First-principles data

Within HSE06 hybrid DFT, a neutral missing gold atom (V_{Au}) (10-fold site) in triclinic CaPd₂Au₁₀ in P1̄ (26-atom cell, μi = μi(pure element)) (remark: doubtful: it includes the strain energy of another functional's geometry) is found to have a ΔEf of 0.83 eV.
A neutral Sb-on-Ga antisite (3-fold site) in Ga2B5P6Sb in R3m (42-atom cell, from the pure elements) was studied in PBEsol+D3(BJ) (remark: doubtful: it includes the strain energy of another functional's geometry), where its ΔEf equals 2.59 eV.
A neutral rhodium antisite on the nickel site (Rh_{Ni}) in tetragonal Rh₂NiGa₃ in P4/mmm (24-atom cell, μi = μi(pure element)) was studied in DFT (PBEsol), where its ΔEf equals -0.49 eV.
A neutral missing arsenic atom (V_{As}) in cubic Mg₄Rh₇As₆ in Im3̄m (34-atom cell, μi = μi(pure element)) was studied in DFT (PBEsol), where its ΔEf equals 2.23 eV.
A neutral missing fluorine atom (V_{F}) (site 3 of 6) in triclinic NaCuZr₂F₁₁ in P1̄ (30-atom cell, μi = μi(pure element)) was studied in r²SCAN+rVV10 (remark: doubtful), where its ΔEf equals 4.19 eV.
A neutral missing rhodium atom (V_{Rh}) in tetragonal LaRh₄Ge₂ in P4₂/mnm (28-atom cell, μi = μi(pure element)) was studied in HSE06 hybrid DFT (remark: doubtful: it includes the strain energy of another functional's geometry), where its ΔEf equals 2.28 eV.
Within r²SCAN+SOC, a neutral missing carbon atom (V_{C}) in rhombohedral Hf₂CN in R3m (28-atom cell, μi = μi(pure element)) (remark: doubtful: it includes the strain energy of another functional's geometry) is found to have a ΔEf of 2.45 eV.
A neutral P vacancy (site 4 of 4) in In7GaP6Sb2 in Cm (32-atom cell, from the pure elements) was studied in r2SCAN meta-GGA, where its ΔEf equals 2.68 eV.
A neutral He interstitial in Ti4Al5 in I4/mmm (27-atom cell, Al-rich) was studied in r²SCAN+rVV10, where its ΔEf equals 2.40 eV.
Within HSE06 hybrid DFT, a neutral missing palladium atom (V_{Pd}) (site 3 of 3) in orthorhombic Pd₅Au₂Ag in Pbam (32-atom cell, μi = μi(pure element)) (remark: doubtful: it includes the strain energy of another functional's geometry) is found to have a ΔEf of 1.23 eV.
Neutral interstitial hydrogen (Hᵢ) in cubic NiSn₂ in Fm3̄m (Sn-rich environment, 24 atoms per supercell) was studied in OFR2 (remark: doubtful: it includes the strain energy of another functional's geometry), where its ΔEf equals 0.96 eV.
Within HSE06 hybrid DFT, a neutral strontium antisite on the antimony site (Sr_{Sb}) (3-fold site) in orthorhombic Sr₃Pd₄Sb₄ in Pmmm (33-atom cell, μi = μi(pure element)) (remark: doubtful: it includes the strain energy of another functional's geometry) is found to have a ΔEf of 1.64 eV.
Within DFT (PBEsol), a neutral Ge vacancy in Hf2GeAs3 in P-4m2 (24-atom cell, from the pure elements) is found to have a ΔEf of 0.46 eV.
A neutral H interstitial in Fr2PdH6 in Fm-3m (36-atom cell, from the pure elements) was studied in DFT-LDA (remark: doubtful: it includes the strain energy of another functional's geometry), where its ΔEf equals 2.16 eV.
Within DFT (PBEsol), a neutral missing yttrium atom (V_{Y}) in trigonal YSc₂N₃ in P3̄m1 (24-atom cell, μi = μi(pure element)) is found to have a ΔEf of 8.71 eV.
A neutral Ni-on-Ir antisite (next to 12 Ir) in Ir3Ni in P-6m2 (36-atom cell, Ir-rich) was studied in SevenNet-0 (machine-learned potential), where its ΔEf equals -0.10 eV.
A neutral Sr-on-Y antisite in SrYCuS3 in Cmcm (36-atom cell, from the pure elements) was studied in r²SCAN+D3(BJ)-ATM, where its ΔEf equals 2.18 eV.
A neutral Al-on-Ge antisite in Y3CuAl3Ge2 in P31m (27-atom cell, from the pure elements) was studied in r2SCAN meta-GGA, where its ΔEf equals 0.93 eV.
Neutral interstitial hydrogen (Hᵢ) in monoclinic ordered In₀.₃₇₅Ga₀.₆₂₅N in Cm (32-atom cell, μi = μi(pure element)) was studied in DFT (PBEsol), where its ΔEf equals 1.51 eV.
Within HSE06 hybrid DFT, a neutral missing carbon atom (V_{C}) (site 2 of 2) in rhombohedral Nb₅C₄N in R3̄m (40-atom cell, μi = μi(pure element)) (remark: doubtful: it includes the strain energy of another functional's geometry) is found to have a ΔEf of 0.28 eV.
Within SevenNet-l3i5 (machine-learned potential), a neutral Y-on-Al antisite in YSc2AlN4 in C2/m (32-atom cell, from the pure elements) is found to have a ΔEf of -1.40 eV.
A neutral missing tellurium atom (V_{Te}) in tetragonal ordered ZrSn₀.₅Si₀.₅Te in P4̄m2 (24-atom cell, μi = μi(pure element)) was studied in N12, where its ΔEf equals 3.07 eV.
A neutral Al vacancy (site 2 of 2) in BiFeAl2O6 in R3 (40-atom cell, from the pure elements) was studied in r²SCAN+rVV10 (remark: not the ground state), where its ΔEf equals 9.28 eV.
Within HSE06 hybrid DFT, a neutral Ga vacancy (site 2 of 3) in Ga5Al3AsSb7 in Pmm2 (32-atom cell, from the pure elements) (remark: doubtful: it includes the strain energy of another functional's geometry) is found to have a ΔEf of 3.03 eV.
Within MS-PBEl, a neutral missing fluorine atom (V_{F}) in cubic perovskite KCuF₃ (40-atom cell, μi = μi(pure element)) (remark: doubtful: it includes the strain energy of another functional's geometry) is found to have a ΔEf of 2.71 eV.
A neutral missing titanium atom (V_{Ti}) (next to 3 C and 3 N) in rhombohedral Hf₂Ti₂CN₃ in R3m (32-atom cell, μi = μi(pure element)) was studied in r2SCAN meta-GGA, where its ΔEf equals 5.35 eV.
A neutral missing boron atom (V_{B}) (site 2 of 5) in monoclinic InB₅P₃As₃ in Cm (36-atom cell, μi = μi(pure element)) was studied in DFT-LDA (remark: doubtful: it includes the strain energy of another functional's geometry), where its ΔEf equals 0.15 eV.
A neutral missing silver atom (V_{Ag}) in tetragonal Mg₆RhAg in I4/mmm (72-atom cell, μi = μi(pure element)) was studied in r2SCAN meta-GGA, where its ΔEf equals 0.41 eV.
Within DFT (PBEsol), a neutral missing iodine atom (V_{I}) (site 3 of 3) in triclinic CuI₃ in P1̄ (Cu-rich environment, 32 atoms per supercell) is found to have a ΔEf of 0.44 eV.
A neutral vanadium antisite on the aluminum site in tetragonal V₂CoAl in I4/mmm (32-atom cell, μi = μi(pure element)) was studied in r2SCAN meta-GGA, where its ΔEf equals 1.10 eV.
A neutral missing gallium atom (V_{Ga}) (site 2 of 2) in orthorhombic ordered In₀.₅Ga₀.₅N in Amm2 (32-atom cell, μi = μi(pure element)) was studied in DFT-LDA (remark: doubtful: it includes the strain energy of another functional's geometry), where its ΔEf equals 7.69 eV.
Within WC, a neutral missing magnesium atom (V_{Mg}) in β-Mg₂Si (Si-rich environment, 48 atoms per supercell) (remark: doubtful: it includes the strain energy of another functional's geometry) is found to have a ΔEf of 1.63 eV.